We ran hybrid DFT (HSE06) on MgAs2O4 (P42/mbc) and found that its high-frequency relative permittivity is 3.47, its refractive index is 1.86, its birefringence δ is 0.177, its R (below Eg) is 0.091 and its electronic dipole polarizability is 10.6 Å³ per formula unit.